A neutral Se vacancy (next to 2 Mg, 3 Na and 1 Zr) in Na2MgZrSe4 (P2/m) (32-atom cell) was studied in DFT-PBEsol (remark: doubtful), where its net spin magnetization integrated over the cell equals 0.169 μB and its highest spin magnetic moment among all atomic sites equals 0.045 μB.
Within MGGAC, N_O (site 1 of 2) in KNaWO2F4 (P4/nmm) (12.5% N doping) is found to have a net spin magnetization integrated over the cell of 0.999 μB and a highest spin magnetic moment among all atomic sites of 0.513 μB.
Within DFT-r2SCAN, Hg_Cu (4-fold site) in Cu3InO6 (C2/m) (1 out of 9) (remark: doubtful: two programs disagree under PBEsol) is found to have a net spin magnetization integrated over the cell of 10.99 μB and a highest spin magnetic moment among all atomic sites of 0.944 μB.
In_Ca in CaMnF5 (C2/c) (1 out of 4) was studied in DFT-PBEsol (remark: not the ground state), where its net spin magnetization integrated over the cell equals 17 μB and its highest spin magnetic moment among all atomic sites equals 3.580 μB.
Within SCAN, Cd_Bi (site 3 of 4) in Bi4Ta2O11 (P-1) (1 out of 8) is found to have a net spin magnetization integrated over the cell of 1 μB and a highest spin magnetic moment among all atomic sites of 0.158 μB.
Within DFT-r2SCAN, a neutral B-on-S antisite (site 2 of 4) in CaB2S4 (Cc) (42-atom cell) is found to have a net spin magnetization integrated over the cell of 1 μB.
Within DFT-r2SCAN, Te_Cl in CsO3Cl (R3m) (1 out of 7) is found to have a net spin magnetization integrated over the cell of 1 μB and a highest spin magnetic moment among all atomic sites of 0.204 μB.
Within BEEF-vdW, Mo_Bi in kusachiite (Bi2CuO4) (1 out of 8) (remark: not the ground state) is found to have a net spin magnetization integrated over the cell of 0.999 μB and a highest spin magnetic moment among all atomic sites of 0.331 μB.
Within r2SCAN+D4, v_B^{0} (site 2 of 2) in Ca4LuB3O10 (Cm) (cell size N_atoms = 36) is found to have a net spin magnetization integrated over the cell of 1 μB and a highest spin magnetic moment among all atomic sites of 0.464 μB.
K_Ca in CaAgAsO4 (I-4) (1 out of 4) was studied in DFT-PBEsol, where its net spin magnetization integrated over the cell equals 0.983 μB and its highest spin magnetic moment among all atomic sites equals 0.341 μB.
Within DFT-PBEsol, v_Al^{0} (site 1 of 2) in Sc3Ga3Al2N8 (P-4) (cell size N_atoms = 32) is found to have a net spin magnetization integrated over the cell of 1 μB and a highest spin magnetic moment among all atomic sites of 0.169 μB.
P_S in Ag2Cu2TiS4 (I-42m) (1 out of 16) was studied in DFT-r2SCAN, where its net spin magnetization integrated over the cell equals 1 μB and its highest spin magnetic moment among all atomic sites equals 0.149 μB.
Within vdW-DF2, Ba_Rb in Rb2KVOF5 (I4mm) (1 out of 6) is found to have a net spin magnetization integrated over the cell of 4 μB and a highest spin magnetic moment among all atomic sites of 1.397 μB.
Y_Sn in ilmenite-type ZnSnO3 (1 out of 8) was studied in DFT-r2SCAN, where its net spin magnetization integrated over the cell equals 1 μB and its highest spin magnetic moment among all atomic sites equals 0.100 μB.
Zn_Li in K2LiSb (Cmcm) (1 out of 8) was studied in DFT-PBEsol (remark: doubtful), where its net spin magnetization integrated over the cell equals 0.500 μB and its highest spin magnetic moment among all atomic sites equals 0.036 μB.
Sb_Hg in Ag2HgSiS4 (Pmn21) (1 out of 4) was studied in r2SCAN+D3(BJ)-ATM, where its net spin magnetization integrated over the cell equals 1 μB and its highest spin magnetic moment among all atomic sites equals 0.288 μB.
Co_Cu in CuSiO3 (P21/m) (1 out of 6) was studied in rev-vdW-DF2 (remark: not the ground state), where its net spin magnetization integrated over the cell equals 6 μB and its highest spin magnetic moment among all atomic sites equals 1.270 μB.
Within SOGGA, Ti_V in Rb2CuVS4 (Fddd) (1 out of 4) (remark: doubtful) is found to have a net spin magnetization integrated over the cell of 0.496 μB and a highest spin magnetic moment among all atomic sites of 0.069 μB.
Ag_Zn in LN-type ZnTiO3 (25% Ag doping) was studied in optB88-vdW+U, where its net spin magnetization integrated over the cell equals 0.998 μB and its highest spin magnetic moment among all atomic sites equals 0.387 μB.
Mn_Cd in Cd2GeAs4 (Pnma) (1 out of 8) was studied in mBEEF, where its net spin magnetization integrated over the cell equals 5 μB and its highest spin magnetic moment among all atomic sites equals 4.356 μB.
Au_Fe in FeRh2Se4 (P-1) (1 out of 4) was studied in DFT-HSE06 (remark: doubtful: the moment doesn't fit the electron count, so bands are partly filled on this k-mesh), where its net spin magnetization integrated over the cell equals 3.999 μB and its highest spin magnetic moment among all atomic sites equals 3.460 μB.
Lu substituting for Ca in scheelite-type CaMoO4 (I41/a) (1 in 8) was studied in WC (remark: doubtful: the moment doesn't fit the electron count, so bands are partly filled on this k-mesh), where its net spin magnetization integrated over the cell equals 0.886 μB and its highest spin magnetic moment among all atomic sites equals 0.256 μB.
Within PBEsol+D3(BJ), Se_Br in matlockite-type BaFBr (1 out of 8) is found to have a net spin magnetization integrated over the cell of 1 μB and a highest spin magnetic moment among all atomic sites of 0.342 μB.
Within HISS, Cr substituting for Ni in LaNiO2 (P4/mmm) (1 in 8) is found to have a net spin magnetization integrated over the cell of 2.931 μB and a highest spin magnetic moment among all atomic sites of 3.029 μB.
Within r2SCAN+rVV10, Mn substituting for Cu in Ca2YCu2 (P4/mbm) (1 in 12) (remark: doubtful) is found to have a net spin magnetization integrated over the cell of 3.774 μB.
Within r2SCAN+D3(BJ)-ATM, Ir_Sn in rutile SnO2 (P42/mnm) (1 out of 8) is found to have a net spin magnetization integrated over the cell of 1 μB and a highest spin magnetic moment among all atomic sites of 0.561 μB.
Within rVV10, v_As^{0} in TeAsI (C2/m) (cell size N_atoms = 36) (remark: doubtful: the moment doesn't fit the electron count, so bands are partly filled on this k-mesh) is found to have a net spin magnetization integrated over the cell of 0.745 μB and a highest spin magnetic moment among all atomic sites of 0.228 μB.
V_Cr^{0} in KCrO2 (P63/mmc) (cell size N_atoms = 32) was studied in vdW-DF-cx (remark: not the ground state), where its net spin magnetization integrated over the cell equals 18 μB and its highest spin magnetic moment among all atomic sites equals 2.729 μB.
Within DFT-r2SCAN, N_S in Ba3SSe2 (P-3m1) (1 out of 4) is found to have a net spin magnetization integrated over the cell of 0.997 μB.
Si_Al (site 4 of 5) in GaAl5P5As (P3m1) (1 out of 20) was studied in DFT (LDA) (remark: doubtful), where its net spin magnetization integrated over the cell equals 0.000 μB and its highest spin magnetic moment among all atomic sites equals 0.000 μB.
Within DFT (LDA), Sc_Zn in ZnTe (P6422) (1 out of 12) (remark: doubtful) is found to have a net spin magnetization integrated over the cell of 0.000 μB and a highest spin magnetic moment among all atomic sites of 0.000 μB.
A neutral Al-on-As antisite (site 2 of 4) in Ga2Al3PAs4 (Imm2) (30-atom cell) was studied in DFT-PBEsol (remark: doubtful), where its net spin magnetization integrated over the cell equals 0.339 μB and its highest spin magnetic moment among all atomic sites equals 0.046 μB.